Simulation summary

According to PET-MAD-S 1.6+D3(BJ) (machine-learned potential), the (010) facet of monoclinic CdZnSb$_{3}$I in Cc (5.0 Å film) has a surface energy per unit area of 0.44 J m⁻².

At the PET-OMat-S (machine-learned potential) level, the (100) facet of tetragonal TiNbO$_{4}$ in I-4m2 (5.9 Å film) shows a surface energy per unit area of 0.61 J m⁻².

According to PET-OMat-S (machine-learned potential), the (100) surface of SrAuSi3 in I4mm (6.6 Å film) has a surface energy per unit area of 0.67 J m⁻².

According to WC, the (110) facet of tetragonal LaPtGe in I4$_{1}$md (7.6 Å film) (remark: doubtful: it includes the strain energy of another functional's geometry) has a surface energy per unit area of 1.14 J m⁻².

According to MACE-MPA-0 (machine-learned potential), the (010) facet of orthorhombic WMo$_{4}$C$_{5}$ in Amm2 (7.2 Å film) has a surface energy per unit area of 3.30 J m⁻².

According to DFT-LDA, the (010) facet of orthorhombic IrPtGe$_{2}$ in Pmc2$_{1}$ (18.8 Å film) (remark: doubtful: it includes the strain energy of another functional's geometry) has a surface energy per unit area of 1.97 J m⁻².

At the DFT (PBE) level, the (11-20) facet of hexagonal HfTaN$_{2}$ in P-6m2 (7.6 Å film) shows a surface energy per unit area of 2.34 J m⁻².

At the MACE-MPA-0 (machine-learned potential) level, the (100) surface of BiSbTe3 in Immm (9.1 Å film) shows a surface energy per unit area of 0.16 J m⁻².

According to rigid-ion Morse (force field), the (110) facet of orthorhombic zirconium titanate in Pmc2$_{1}$ (7.2 Å film) has a surface energy per unit area of 0.82 J m⁻².

According to DFT (PBE), the (001) facet of orthorhombic Mo$_{2}$Fe in Fmmm (6.4 Å film) (remark: doubtful) has a surface energy per unit area of 2.91 J m⁻².

According to DFT (PBE), the (11-20) facet of trigonal TlAlPAs in P3m1 (12.3 Å film) (remark: doubtful: it includes the strain energy of another functional's geometry) has a surface energy per unit area of 0.28 J m⁻².

According to TPSS, the (10-10) facet of hexagonal Na$_{2}$MgPb in P6$_{3}$/mmc (13.4 Å film) (remark: doubtful: it includes the strain energy of another functional's geometry) has a surface energy per unit area of 0.61 J m⁻².

At the WC level, the (100) surface of GeAs in I4mm (5.6 Å film) (remark: doubtful: it includes the strain energy of another functional's geometry) shows a surface energy per unit area of 0.74 J m⁻².

At the DFT (PBEsol) level, the (110) facet of orthorhombic Cs$_{2}$Pt$_{3}$S$_{2}$Se$_{2}$ in Fmm2 (8.4 Å film) shows a surface energy per unit area of 0.84 J m⁻².

At the CHGNet 0.3.0+D3(BJ) (machine-learned potential) level, the (010) facet of monoclinic InGa$_{4}$AlN$_{6}$ in Cm (4.9 Å film) shows a surface energy per unit area of 1.38 J m⁻².

At the DFT (PBEsol) level, the (11-20) facet of rhombohedral SnGeSeTe in R3m (8.3 Å film) shows a surface energy per unit area of 0.33 J m⁻².

At the DFT-LDA level, the (001) facet of orthorhombic chromium monoboride in Cmcm (8.7 Å film) (remark: doubtful: it includes the strain energy of another functional's geometry) shows a surface energy per unit area of 4.58 J m⁻².

According to DFT (PBE), the (001) surface of VW2Si6 in Fmmm (6.8 Å film) has a surface energy per unit area of 2.23 J m⁻².

At the PET-OMat-S (machine-learned potential) level, the (10-10) surface of NiFe in R-3m (3.6 Å film) shows a surface energy per unit area of 2.33 J m⁻².

At the DFT (PBEsol) level, the (110) surface of PtGa in P213 (6.9 Å film) shows a surface energy per unit area of 1.34 J m⁻².

According to SevenNet-l3i5 (machine-learned potential), the (010) facet of orthorhombic MoSi$_{2}$C$_{3}$ in Imm2 (19.2 Å film) has a surface energy per unit area of 1.71 J m⁻².

At the DFT (PBEsol) level, the (100) facet of güggenite (MgCu$_{2}$O$_{3}$) (8.1 Å film) (remark: doubtful: it includes the strain energy of another functional's geometry) shows a surface energy per unit area of 1.13 J m⁻².

At the DFT (PBE) level, the (100) facet of tetragonal Si$_{2}$CGe in P-4m2 (8.7 Å film) (remark: doubtful: it includes the strain energy of another functional's geometry) shows a surface energy per unit area of 0.71 J m⁻².

According to DFT (PBE), the (11-20) facet of trigonal SrInAl$_{2}$Sb in P3m1 (9.0 Å film) (remark: doubtful: it includes the strain energy of another functional's geometry) has a surface energy per unit area of 0.43 J m⁻².